Simulation summary

According to HISS, a •N≡Ga3 dangling bond with an added H, near the interface of Si3N4 on polar-face GaN (1.1 Å into the GaN from its (000-1) nitrogen-face interface with Si3N4 (interface 2)) (remark: one site in one model; a lower structure may be missing; not checked against measurements) has an Eb(H) at constant q = 0 (vs. free H atom, Eb > 0 means bound) of 4.91 eV, a binding energy (BE) relative to gas-phase atomic H (EF − E_VBM = 0 in GaN, positive means bound) of 4.91 eV, a binding energy with respect to free atomic hydrogen for a mid-gap Fermi level in GaN (positive means favourable) of 4.75 eV and a hydrogen binding energy referenced to the isolated atom in the n-type limit (Fermi energy at the CBM of GaN, positive if favorable) of 2.72 eV.
According to HSE06 ΔSCF, an O atom (bonded to 1 Al at 1.76 Å, 1 Ga at 1.81 Å and 1 Zn at 2.04 Å; 4.7 Å from the defect's centre; 0.1 Å into the amorphous InGaZnO4 from the interface) at an O vacancy (charge 0; 0.2 Å into the amorphous InGaZnO4 from the interface) in a stack of a-Al2O3/a-InGaZnO4 stack (remark: atoms' shifts narrowly missed their lab check; one small model of the interface) has an O 1s CLS vs. mean BE inside defect-free a-InGaZnO4 of 0.39 eV.